rev-vdW-DF2//r2SCAN+rVV10 run on Ge(100)-(2×1), with one H on each dimer atom, etch step (*Ge)2(*GeH)Ge• + CH3Cl(g) → (*Ge)2(*GeH)GeCl + CH3(g) (the dangling bond taking Cl from CH3Cl), 1.28 nm² cell (remark: not checked against measurements) finished: pre-reaction adsorption energy (negative = favorable) = -0.24 eV, overall reaction energy (isolated reactants to isolated products) = 0.14 eV, energy of reaction from infinitely separated reactants to surface-bound products prior to desorption = 0.07 eV, desorption energy of the gas-phase product = 0.07 eV
DFT (r2SCAN) run on amorphous InGaZnO4 of low density (5.24 g/cm³), Ga atom (neighbours O at 1.82, 1.84, 1.84 and 1.87 Å; nearest metal Ga at 3.08 Å; 4.58 Å from the defect) at an O vacancy holding one H (charge 0; as H on metal; the missing O was bonded to 1 In, 1 Ga and 1 Zn; nearest metals In at 1.5 Å, Ga at 1.8 Å, Zn at 2.2 Å, Zn at 3.4 Å and Zn at 3.5 Å) (remark: not checked against measurements; a learned potential made the glass; this method's Ga and In couplings were 30 to 70% too small in two measured radicals; the isotropic part lacks core polarization; this form is never the stable one in HSE06) finished: Ga-69 isotropic HFCC = 84.4 MHz, ⁶⁹Ga principal hyperfine coupling (smallest in magnitude) = 80.6 MHz, gallium-69 principal hyperfine parameter A of intermediate magnitude = 81.1 MHz, largest-magnitude principal value of the ⁶⁹Ga hyperfine tensor = 91.5 MHz
DD-r2SCAN run on tetragonal rutile tin dioxide, Au atom occupying a Sn lattice site, net spin 1 μB at charge 0 and 2 μB at charge -1 (remark: the spin is unsure; such values missed their lab check) finished: vertical optical transition energy for electron ionization at q = -1 = 2.16 eV, vertical luminescence energy for valence-band hole capture, initial defect charge -1 = 1.83 eV
r2SCAN+rVV10 run on otherwise H-covered Si(110), band of the symmetric Ge-H stretch of GeH3 bonded to Ge (2 modes per cell) at the reacting site after the step Ge2H6(g) → GeH3* + GeH3* (at two bonded surface atoms (bare Ge and bare Ge)), 1.3 nm² cell (remark: the product may have lower forms) finished: ω_harm (intensity-weighted mean) = 2114 cm-1, anharmonic frequency (Morse estimate) = 2036 cm-1, vibrational wavenumber in the harmonic approximation with hydrogen exchanged for deuterium = 1499 cm-1
r2SCAN-D4/SMD//B3LYP-D4 run on aqueous cleavage of the Ti-N bond of Ti(OH)3-NHTi(OH)3 (a cluster model of the oxidised surface of a nitride of Ti) by water (helped by NH3), 3 further explicit waters, etchant at 1 mol/L, hydrolysis (remark: this method missed its lab check; the change with temperature is unreliable; the metal has fewer neighbors than in many solids, so may react far more easily than its film; the metal may hold too few waters; ωB97M-V's barriers on metals are below measured ones; forms with a further bridge, which can be much lower, were left out) finished: log10 of the Eyring rate constant per bond (s⁻¹) at 80 °C and 1 M etchant = 11.3
B3LYP-D4/C-PCM run on the first intermediate in the aqueous cleavage of the Si-N bond of SiF3-NHSiH3 (a cluster model of silicon nitride) by water, 2 further explicit waters, in pure water, associative path; at this point: adduct finished: r(Si–N_leaving) = 1.712 Å, Si-O bond length (entering group) = 1.740 Å, ∠(new bond, bond to LG) = 124 degrees
PBEsol on rescaled r2SCAN geometries run on divanadium nitride (V2N) (P-31m), one C atom captured by the V monovacancy, C next to 6 V, host N displaced off the lattice sites (remark: not checked against measurements; the lowest interstitial has a host atom off its site, which may take a high barrier to reach; in the undisturbed crystal it would dissolve less, bind to vacancies more strongly and perhaps move faster; a site further from the vacancy may bind it more) finished: interstitial C–vacancy binding energy without zero-point correction (positive = attractive) = 0.03 eV, vacancy trap binding energy for the carbon interstitial (attraction positive, r2SCAN ZPVE included) = 0.03 eV
LDA on r2SCAN+rVV10 geometries run on freestanding (100)-oriented ZrO2 thin film 6 cation layers thick, cut from the ferroelectric orthorhombic Pca2_1 phase, polar axis c, 1×2 cell, bare, doped with 1 Ca for Zr and 1 O vacancy per 51 Å² cell, dopants in the middle layers (remark: not checked against measurements; the doped film is only metastable; includes a rearrangement of a face) finished: solution energy per Ca, taking up rock-salt CaO and giving off monoclinic ZrO2 = 0.906 eV per Ca, magnitude of the dopant-induced change in the vacuum potential step across the slab = 0.35 eV
r2SCAN+rVV10 run on a 6-atom Rh cluster on bare monoclinic ZrO2(-111), lowest form found, unreacted with the surface (remark: this method missed its lab check; rests on an intact structure that is metastable against reacting with the surface) finished: energy per atom to break the cluster up completely into isolated adatoms on the surface = 1.20 eV, E_(N−1) + E_1 − E_N (adsorbed clusters and isolated adatom) = 1.36 eV
r2SCAN with semicore states run on a-InGaZnO (In:Ga:Zn = 3:2:1), In atom (bonded to 6 O at 2.14 to 2.27 Å), defect-free, quenched sample 7 (remark: such values missed their lab check, which had only other elements; a learned potential made the glass) finished: ¹¹⁵In NMR quadrupolar coupling parameter C_Q = -69 MHz
DD-PBE0 on HSE06 geometries run on monoclinic hafnium oxide (P2_1/c), Sc atom occupying a Hf lattice site next to a C atom occupying an O lattice site, charge +2, spin 1/2, on the O site with 3 Hf at a mean 2.08 Å, about C1 symmetry, nucleus: Hf with 6 O at 2.07 to 2.20 Å and 1 C at 2.29 Å, 2.29 Å from the atom with the most spin finished: Voronoi spin population of the atom = 0.099 electrons
r2SCAN+rVV10 run on uncovered (111) face of rhodium, gain peak (mostly the Si-H stretch of SiH bonded to three Rh) in the infrared difference spectrum (after less before, reacting groups only, field normal to the surface, 20 cm-1 line width) of the step SiH2Cl* → SiH2* + Cl* (earlier: SiH2Cl2 dissociates at its bond to Cl), 1.0 nm² cell (remark: such values missed their lab check in r2SCAN+rVV10; the product may have lower forms) finished: harmonic frequency = 2160 cm-1
DFT (r2SCAN) run on a-InGaZnO (In:Ga:Zn = 1:4:1), Ga atom (bonded to 4 O; 2.58 Å from the defect) at an O vacancy holding two H (charge 0; as two H on metals; the missing O was bonded to 2 Ga and 1 Zn; nearest metals Ga at 1.8 Å, Ga at 2.4 Å, Zn at 2.6 Å, Ga at 3.0 Å and Ga at 3.6 Å) (remark: such values missed their lab check; a learned potential made the glass; includes a lasting rearrangement of the glass) finished: ⁷¹Ga NMR quadrupolar coupling parameter C_Q = 18.1 MHz, electric-field-gradient (EFG) asymmetry η = 0.51
harmonic transition-state theory on RPBE//rev-vdW-DF2 run on reaction Ti(CH3)2Cp2* → Ti(CH2)(CH3)Cp2* + H* on Si-terminated C54-TiSi2(111) precovered with 13.2 H per nm², 1.82 nm² cell (remark: the layer has a lower arrangement that the search missed; the barrier may be too high, as the path starts above the reactants' lowest state; the surface itself rearranges; counts from the reactant's rearranged layer; the top may be too high, as its layer is in a higher form than the reactant's; the search may have missed a lower arrangement of the layer; may include a further rebuilding of the surface; only an estimate, as no saddle converged; may be too fast, as any rise to the separated fragments isn't counted) finished: log₁₀ of the reaction probability per gas-surface collision at 300 °C, without blocking by the layer = -27.2
DD-PBE0 on HSE06 geometries run on HfZrO4 (Pc), W on Hf's site next to a vacancy of Hf, polar orthorhombic phase, Hf and Zr in alternate (001) planes, charge -3, spin 1/2, about C1 symmetry, nucleus: Zr with 7 O at 1.94 to 2.46 Å, 3.87 Å from the atom with the most spin (remark: hardly checked against measurements for such a metal; the isotropic part lacks core polarization) finished: b(⁹¹Zr) (axial hf coupling, A∥ = a + 2b) = -0.64 MHz
DFT (r2SCAN) run on Mn at the coincidence interface of Rh(111) with TiN(001), one solute atom per 1.00 nm², matched at 16:11 surface cells, rotated by 4.3°, TiN strained by 2.4% and -0.8% (remark: this method missed its lab check; an idealized interface, with no sites tried inside the TiN; the host has moments that may be an artifact) finished: Rice-Wang ΔW_sep per solute, solute retained on the cleaved Rh surface (< 0 embrittling) = -0.17 eV, areal change in interface separation energy caused by the solute, solute left on the Rh surface = -0.03 J/m²